Simulation summary

With r2SCAN, we obtain for a Ga atom (neighbours O at 1.83, 1.84 and 1.92 Å; H at 1.62 Å; nearest metal In at 3.08 Å; 1.62 Å from the defect) at an O vacancy holding two H (charge +2; as one H on metal and a hydroxyl; the missing O was bonded to 2 In and 1 Ga; nearest metals Ga at 1.8 Å, In at 2.1 Å, In at 3.0 Å, Ga at 3.7 Å and Ga at 3.7 Å) in amorphous InGaZnO4 (remark: not checked against measurements; a learned potential made the glass; without the cell's charged background, about 0.2 eV higher per unit of positive charge; with the core hole its sign may differ) a Ga 1s binding energy shift without final-state effects, relative to the Ga average in the defect-free film of 0.46 eV and an initial-state gallium 1s core-electron binding energy minus that of the same atom without the defect of 0.48 eV.
With r2SCAN, we obtain for a Ga atom (with a share of the trapped electrons; neighbours O at 1.84, 1.94 and 1.95 Å; nearest metal Ga at 2.49 Å; 1.6 Å from the defect) at an O vacancy (charge 0; the missing O was bonded to 3 Ga; nearest metals Ga at 1.6 Å, Ga at 1.6 Å, Ga at 1.9 Å, Ga at 3.4 Å and Ga at 3.5 Å) in amorphous Ga2O3 (remark: not checked against measurements; a learned potential made the glass; with the core hole its sign may differ) a Ga 1s binding energy shift without final-state effects, relative to the Ga average in the defect-free film of 0.57 eV and an initial-state gallium 1s core-electron binding energy minus that of the same atom without the defect of 0.20 eV.